{"formula": "alpha-Bi2Se3", "case": "substitutional iron impurity at the bismuth site", "xc": "HSE06 hybrid DFT", "distance from the Fe atom to its nearest neighbour, Se (charge 0) [Å]": 2.54, "displacement of the Fe atom from the lattice site (charge 0) [Å]": 0.18, "distance from the Fe atom to its nearest neighbour, Se (charge -1) [Å]": 2.64, "displacement of the Fe atom from the lattice site (charge -1) [Å]": 0.16}